First-principles data

Crystal	Space group	Case	Theory	Strain perpendicular to the (110) plane [%]
Zr-Mn-Au-In compound ZrMnAuIn	P4mm, No. 99	+3% biaxial strain parallel to (110)	DFT-PBE	-2.061
NbZr2O6	I4/mmm	+2.4% biaxial strain in the (110) plane	DFT-PBEsol	-1.157
mercury zinc tin phosphide HgZn2Sn3P6	P-4m2, No. 115	+1% biaxial strain parallel to (110)	DFT-PBE	-1.034
tetragonal CoLa2O4	I4/mmm, No. 139	+2% biaxial strain parallel to (110)	DFT-PBE	-1.988
stannite Cu2MnSnS4	I-42m	+3% biaxial strain in the (110) plane	DFT-PBEsol	-2.591
scandium vanadium thallium carbide Sc3V3Tl2C2	P-4m2, No. 115	-0.5% biaxial strain parallel to (110)	DFT-PBE	0.331
layered perovskite VSr2O4	-	-1.5% biaxial strain parallel to (110)	DFT-r2SCAN	1.059
L10 InMg	-	+1% biaxial strain parallel to (110)	DFT-PBE	-0.636
zirconium hafnium oxide Zr3HfO8	P-4m2, No. 115	+3% biaxial strain parallel to (110)	DFT-PBEsol	-1.276
TeSe2	P43212, No. 96	-1% biaxial strain parallel to (110)	DFT-PBE	0.424
barium indium tantalum oxide Ba2InTaO6	P4/mmm, No. 123	-0.5% biaxial strain parallel to (110)	DFT-PBEsol	0.344
LaRhGe3	I4mm	-3% biaxial strain in the (110) plane	DFT-r2SCAN	2.891